Experiment gives bulk FeP2 (C18, Pnnm) a band gap of 0.4 eV. r2SCAN+rVV10 predicts that marcasite-type FeP₂(010) surface [Pnnm] (film thickness 8.5 Å) (remark: doubtful) has a calculated band gap of 0.00 eV.

DFT-PBE predicts that a neutral Zn vacancy in β-BaZn2As2 [I4/mmm] (25-atom cell) has a density of states within about 0.4 eV of the Fermi level of 0.284 states/eV per atom.